DFT results

1. Au4In3Sb in No. 139, neutral Au on the Sb site, 32-atom supercell: HSE (remark: doubtful) electronic density of states near the Fermi level (within about 0.4 eV) 0.329 states/eV per atom
2. La6CuSe5 in No. 12: GGA-PBEsol formation energy from the elements -1.68 eV/atom
3. β-BaV2P4O14, F incorporated on the O sublattice (site 5 of 7), site fraction 1/28: r²SCAN net spin magnetization integrated over the cell 9 μ_B, maximum spin magnetic moment on a single atom 1.990 μ_B
4. Hg2SeS in P21/m: HSE06+D3(BJ) (remark: doubtful: it includes the strain energy of another functional's geometry) formation energy from the elements -0.24 eV/atom
5. Pd3Te2, (010)-oriented slab, ≈11-Å-thick layer: GGA-PBEsol electronic density of states near the Fermi level (within about 0.2 eV) 0.624 states/eV per atom
6. Sn4AsTe7 in No. 164, P incorporated on the Te sublattice (site 4 of 4), site fraction 1/21: rVV10 ΔE_sub 0.73 eV
7. HfPdCuSi2 in No. 119: GGA-PBEsol volume 14.6 Å³ per atom
8. ScRh3Si7 in No. 167: HSEsol electronic density of states near the Fermi level (within about 0.4 eV) 0.135 states/eV per atom
9. MgZrPtPd in No. 216, Cu incorporated on the Mg sublattice, site fraction 1/8: r²SCAN ΔE_sub 1.00 eV
10. Hf2ZrC2 in No. 166, N incorporated on the C sublattice, site fraction 1/14: r2SCAN+SOC electronic density of states near the Fermi level (within about 0.4 eV) 0.462 states/eV per atom
11. Li3SbNi2O6 (010) surface in No. 12, 4.5 Å slab: HSE surface energy per unit area 1.36 J/m2
12. wurtzite magnesium telluride, Na incorporated on the Mg sublattice, site fraction 1/18: HLE17 net spin magnetization integrated over the cell 1 μ_B, maximum spin magnetic moment on a single atom 0.129 μ_B